According to r2SCAN, TiSnO4 in P2/c (superlattice with 1/1 periodicity) has a mean distance from Ti to its 6 nearest neighbours of 1.969 Å and a mean distance from Sn to its 6 nearest neighbours of 2.074 Å. At the HSE06 level, Mg2TiGeO6 in Amm2 (2 + 2 superlattice) shows a mean distance from Ti to its 6 nearest neighbours of 1.954 Å.